First-principles data

With DFT (r2SCAN), we obtain for the (01-12) surface of Co2Si3 [P-3m1, trigonal] (NM calculation) a work function Φ of 5.07 eV.
Calculations on the (100) surface of ScNiAs [F-43m, cubic] (NM calculation) with DFT (r2SCAN) yield a work function Φ of 3.43 eV.
Calculations on the (10-10) surface of NiAs-type MnSb [P6_3/mmc, hexagonal] with DFT (r2SCAN) yield a work function Φ of 4.64 eV.
Calculations on the (100) surface of KNaHgGe [P2_1/m, monoclinic] with r²SCAN+rVV10 yield a work function Φ of 1.94 eV.
With DFT (r2SCAN), we obtain for the (213) surface of Mn2NiAu [I4/mmm] a work function Φ of 4.18 eV.
Calculations on the (110) surface of Ti2VGa [Fm-3m] with DFT (r2SCAN) yield a work function Φ of 4.38 eV.
Calculations on the (001) surface of MgV2Pd2 [I4/mmm] with DFT (PBEsol) yield a work function Φ of 2.72 eV.
Calculations on the (001) surface of Zn11Sn3Ge4Sb2Te10 [I-4m2, tetragonal] with r²SCAN+rVV10 yield a work function Φ of 4.35 eV.
With DFT (r2SCAN), we obtain for the (130) surface of Fe4CoAl5 [P4/m, tetragonal] a work function Φ of 4.66 eV.
Calculations on the (100) surface of TaMnAl [Cmcm, orthorhombic] with DFT (r2SCAN) yield a work function Φ of 4.08 eV.
Calculations on the (100) surface of Zn2CrN3 [Cmc2_1, orthorhombic] with DFT (r2SCAN) yield a work function Φ of 4.55 eV.
Calculations on the (211) surface of TaO2 [Fm-3m, cubic] with DFT (r2SCAN) yield a work function Φ of 4.45 eV.
Calculations on the (31-1) surface of VPd2 [C2/c, monoclinic] with DFT (r2SCAN) yield a work function Φ of 4.48 eV.
With DFT (r2SCAN), we obtain for the (110) surface of CsCl-type VRu a work function Φ of 4.80 eV.
Calculations on the (02-21) surface of Th2Mn3Al [R-3m, rhombohedral] with DFT (r2SCAN) yield a work function Φ of 3.58 eV.
Calculations on the (101) surface of MnP-type PtGe [Pnma, orthorhombic] with DFT (r2SCAN) yield a work function Φ of 5.02 eV.